Simulation summary

formula  space group  case  method  remark  result
AlAuTe₂  Ibam  -  HSE06+SOC  -  undoped Seebeck coefficient (a, 900 K) -603 μV/K; undoped Seebeck coefficient (b, 900 K) -12 μV/K; undoped Seebeck coefficient (c, 900 K) 0 μV/K
CdGdCsSe₃  Cmcm  -  r²SCAN+rVV10  -  rms displacement along one axis at 0 K (Cs) 0.051 Å; rms displacement along one axis at 0 K (Gd) 0.037 Å; rms displacement along one axis at 0 K (Cd) 0.044 Å; rms displacement along one axis at 0 K (Se) 0.045 Å
La₄O₄SeS₂  Amm2  -  r²SCAN  -  energy above hull 2 meV/atom; cohesive energy 6.37 eV/atom; density 5.60 g/cm³
ZrLaF₇  P2₁  -  r²SCAN  signs depend on the cell's orientation  piezoelectric stress coefficient (e14) 0.03 C/m²; piezoelectric stress coefficient (e16) -0.17 C/m²; piezoelectric stress coefficient (e21) -0.12 C/m²; piezoelectric stress coefficient (e22) -0.22 C/m²; piezoelectric stress coefficient (e23) -0.08 C/m²; piezoelectric stress coefficient (e25) 0.01 C/m²
CuMn₂P₂O₈  P-1  T/K = 600  r²SCAN+U  -  lattice thermal conductivity within one 100 nm grain (a) 3.1 W/(m K); lattice thermal conductivity within one 100 nm grain (b) 2.8 W/(m K); lattice thermal conductivity within one 100 nm grain (c) 2.6 W/(m K)
α-W₂YKO₈  -  -  r²SCAN  -  rms displacement at 298 K (W, a) 0.068 Å; rms displacement at 298 K (W, b) 0.066 Å; rms displacement at 298 K (W, c) 0.066 Å; rms displacement at 298 K (O, a) 0.094 Å; rms displacement at 298 K (O, b) 0.090 Å; rms displacement at 298 K (O, c) 0.091 Å
AgN₂O₆  P2₁/c  -  r²SCAN+rVV10  may be too low, without LO-TO splitting  highest phonon frequency 1526 cm-1
3R-FeAgO₂  -  -  r²SCAN+U and HSE06  -  strongest infrared line 329 cm-1; strongest infrared line's intensity 2055 km/mol; total infrared intensity 2846 km/mol; highest polar longitudinal frequency 651 cm-1
CuYSeS  P3m1  -  r²SCAN  -  electronic permittivity 8.09; ionic permittivity 6.41; refractive index 2.84; birefringence 0.061; reflectance below the gap 0.230; electronic polarisability 14.6 Å³ per formula unit
Cu₅LaBa₂S₆  C2/m  -  r²SCAN  -  static dielectric constant 15
WLi₄O₅  P-1  electron carriers  r²SCAN+SOC  -  Seebeck coefficient at 600 K (doping 1e+18 per cm³) -794 μV/K; Seebeck coefficient at 600 K (doping 1e+19 per cm³) -596 μV/K; Seebeck coefficient at 600 K (doping 1e+20 per cm³) -397 μV/K; Seebeck coefficient at 600 K (doping 1e+21 per cm³) -197 μV/K
Ga₄HgSb₄Te  R3m  T/K = 600  r²SCAN+rVV10  -  median speed (heat carriers along the best direction) 1.3 km/s; median lifetime (heat carriers along the best direction) 5.8 ps